{"formula": "La6TcI10", "sg": "P-1", "xc": "r2SCAN+rVV10", "mean Bader basin volume (La) [Å³]": 24.9, "mean Bader basin volume (Tc) [Å³]": 36.5, "mean Bader basin volume (I) [Å³]": 51.3}